DFT results

formula	space group	system	theory	result
Hf3S4Se4Zr	P3m1	nanosheet, 2 monolayers	PBE+D3(BJ)	conduction-band effective mass 0.38 m0
Ge4Ni7PdSi4	Pm	neutral germanium vacancy (next to 6 Ni and 2 Si), 32-atom supercell	r²SCAN	electronic DOS in a window of about ±0.4 eV centered on the Fermi energy 0.290 states/eV per atom